Computed values

MACE-MPA-0 (machine-learned potential) predicts that RuCo3 (Cmmm) has an enthalpy of formation of 0.16 eV/atom. PBE+U predicts that VInO2 (Fd-3m) has a maximum spin magnetic moment on a single atom of 1.980 μB. PET-OMat-S (machine-learned potential) gives SnNiN2 (P3m1) a bulk modulus B of 147 GPa. Buckingham (force field) gives TiO2(B) a total energy with respect to the Pnma structure of -189.5 meV/atom. PBE0@PBE gives InAlYN3 (P3m1) a calculated energy gap of 3.48 eV. PBE+D3(BJ) predicts that Mo4SSe5Te2 (P3m1) (ordered, space group P3m1, 12% unlike pairs) has an enthalpy of formation of -0.59 eV/atom. GFN1-xTB (tight binding) gives ScGa3O6 (R3) (lattice fixed to that of Ga3AlO6) a bulk modulus B of 112 GPa. LDA predicts that rutile GeO2 (P42/mnm) has a m_h* (harmonic average over directions) of 1.255 m_0. PBEsol predicts that MoHfN2 (P-6m2) (remark: doubtful: it includes the strain energy of another functional's geometry) has an enthalpy of formation of -1.23 eV/atom. PET-MAD-S 1.6 (machine-learned potential) gives Li2TaNbO6 (R-3) (+1.5% uniaxial strain along [11-20]) a V/N of 10.7 A^3/atom. PBE gives a nanosheet of Sb2Se2Te (+1.5% in-plane biaxial strain) (remark: without LO-TO splitting) a top zone-centre optical mode of 183 1/cm. PBE gives CuCrAsI (R3m) (+3% biaxial strain in the (0001) plane) an out-of-plane strain normal to (0001) of -3.227 %. PBE+D3(BJ) predicts that CuCdO2 (P2_1/m) has a V/N of 12.8 A^3/atom. PW91 gives Hf3MoC2N2 (P4mm) a mean density of states in a window of roughly ±0.2 eV centred on E_F of 0.412 states/eV per atom. PBE+D3(BJ) gives Ga8Te2Se5S (P3m1) (under uniaxial strain of -0.5% in the [11-20] direction) an average transverse strain of 0.115 %. PBE gives MgLiAs (F-43m) (under uniaxial strain of +0.75% in the [001] direction) a lowest Γ-point phonon frequency excluding acoustic modes (imaginary reported as negative) of 238.3 1/cm, an orientationally averaged electronic relative permittivity ε_r,∞ of 7.957 and a directionally averaged long-wavelength refractive index of 2.821. PBEsol+D3(BJ) predicts that B6O (R-3m) (under uniaxial strain of +1.6% in the [1-100] direction) has a calculated lowest direct band-gap energy E_dir of 1.845 eV. PBEsol gives PbRu4Si3 (R3) a V/N of 14.4 A^3/atom. PBE+D3 gives Cd2As2O7 (Fd-3m) (lattice fixed to that of Cd2Sb2O7) a mean density of states in a window of roughly ±0.4 eV centred on E_F of 0.172 states/eV per atom. PET-OMAD-S (machine-learned potential) gives TaTiGe2Si2 (F222) a V/N of 14.9 A^3/atom. MACE-MPA-0 (machine-learned potential) predicts that Mn6GaSn (P-6m2) (-0.8% uniaxial strain along [0001]) has an energy difference ΔE with respect to the unstrained lattice of 0.364 meV/atom and a uniaxial tensile stress (negative in compression) of -1.091 GPa. rev-vdW-DF2 predicts that W4S3Se4Te (Cm) (remark: doubtful) has an electron effective mass of 0.55 m_0. vdW-DF-cx gives K3Sb (P63/mmc) (at 4.5 GPa) a calculated lowest direct band-gap energy E_dir of 0.887 eV. Measurements on K3Sb (α, P63/mmc) at ambient pressure find a band gap of 1.1 eV. PBEsol gives TiBaO3 (Pm-3m) (lattice fixed to that of BaPbO3) an average nearest-neighbor distance of 2.324 Å and a mean distance between the titanium site and the 6 closest atoms of 2.146 Å.